Computed values

monoclinic Sc2GeO5 in C2/c, monoclinic, +2% strain along [010], no Poisson relaxation | DFT-r2SCAN (remark: doubtful) | hole mass (harmonic mean over directions): 2.830 m_e